DFT results

D019 Fe3Ga [P63/mmc]
functional: PET-OMATPES scaled to r2SCAN, in a cluster expansion on structures that the potential relaxed and DFT didn't
antisite concentration at 1000 K from a DFT-scaled cluster expansion of a machine-learned potential: 2.8 %
temperature of complete disorder from a cluster expansion fitted to a machine-learned potential and scaled to DFT: 1322 K
ordering energy ΔE_ord (CE of a machine-learned interatomic potential, with scaling to DFT): 73 meV per atom
order–disorder transition temperature: 1299 K